Simulation summary

We ran DFT-r2SCAN on BeCd4STe4 (space group Imm2) (remark: doubtful: the cell and its end members may not have kept one structure) and found that its excess enthalpy over a mechanical mixture of Imm2 Be₅STe₄ and Imm2 Cd₅STe₄ is 59.40 meV/atom.